DFT results

| crystal | space group | system | method | remark | result |
|---|---|---|---|---|---|
| strontium magnesium fluoride | Cmc2_1, no. 36 | - | r2SCAN+U, scaled to measurement | - | photoluminescence (PL) emission energy of divalent manganese from r2SCAN with a Hubbard U correction 1.93 eV |
| ordered Cd0.25Zn0.75O | P3m1, no. 156 | - | r2SCAN, without spin-orbit coupling, over all directions | - | CBM effective mass 0.16 m_e |
| Li2CuGe2 | R-3m | - | r2SCAN | - | cell volume per atom 14 Å³/atom |
| Zn2WO4 | C2/c, no. 15 | - | PBE0 | - | formation energy -1.6 eV/atom |
| Sc2Ta3Ge4 | P21/c | (100) surface | r2SCAN | on (100), with the saddle 1.11 eV below the gas | r2SCAN H2O(g) dissociative chemisorption barrier 0.00 eV |
| MoNiP2 | P63/mmc | - | r2SCAN | - | shear modulus of elasticity 117 GPa; Young modulus 294 GPa |
| Mn3Pd4 | I4/mmm | - | r2SCAN | - | cell volume per atom 15 Å³/atom |
| rubidium tetrathioarsenate | Pnma, no. 62 | - | HSE06 | - | theoretical direct band gap 3.32 eV; theoretical band gap with SOC 3.32 eV |
| ordered Mg0.5Hg0.5Te | R3m, no. 160 | gap: HSE06, wavelength: 589, thickness: 500 | r2SCAN with spin-orbit coupling, by independent particles and with the shift to HSE06's gap, at long wavelengths | - | n(0) (IPA, with SOC) 2.85; zero-frequency IPA birefringence including spin–orbit interaction 0.146 |
| Sn2Sb2Te5 | P-3m1, no. 164 | - | r2SCAN with spin-orbit coupling | - | E_inv (r2SCAN, negative for inverted bands) -0.32 eV |
| Gd2VO4(AsO4) | I-4m2, no. 119 | - | r2SCAN | - | ρ 5.76 g/cm3; signed distance to the hull of all other phases (positive above) -1 meV atom⁻¹; atomisation energy per atom 6.10 eV/atom |
| K3Nd(PO4)2 | P2_1/m, no. 11 | neutral oxygen vacancy, O-rich | r2SCAN | - | defect formation enthalpy ΔHf 4.9 eV |